MACE-MPA-0+D3(BJ) (machine-learned potential) predicts that R-Nb2O5 in C2/m has an energy of formation of -2.56 eV/atom. As measured, Nb2O5 (monoclinic) has a formation enthalpy of -1897 kJ/mol, or -2.809 eV/atom (298 K).

PET-OMAD-S (machine-learned potential) predicts that Zn3SeTe2 in P3m1 has an energy of formation of -0.47 eV/atom.

vdW-DF-cx predicts that Sn3ReS6Se2 in P3m1 (remark: doubtful: it includes the strain energy of another functional's geometry) has an energy of formation of -0.23 eV/atom.

DFT (PBE) predicts that BaSrHf2O6 in Amm2 (remark: doubtful: it includes the strain energy of another functional's geometry) has an energy of formation of -3.24 eV/atom.